Computed values

We ran RPBE on an O dangling bond (backed by one Si) near the interface of SiO2 on Si(001) (3.8 Å into the amorphous SiO2 from interface 1, total charge 0, reaction: O-H + H′2 → O-H′ + HH′) (remark: one path at one site in one model; the same calculation in HSE06 missed its lab check) and found that its E_TS − [E(neutral passivated site) + E(H2, gas)] is 2.91 eV and its E_final − [E(isolated neutral passivated site) + E(H2, gas)] is 0.12 eV.
When a near-interface N dangling bond with two Si back bonds for Si3N4 on polar-oriented GaN (2.4 Å into the amorphous Si3N4 from interface 2, the N face, (000-1), of GaN against Si3N4, total charge 0, reaction: N-H + H′2 → N-H′ + HH′) is calculated with HISS (remark: one path at one site in one model; an end point may not be fully relaxed; more than one step, with one saddle converged; not checked against measurements), the E_TS − [E(neutral passivated site) + E(H2, gas)] is 1.56 eV.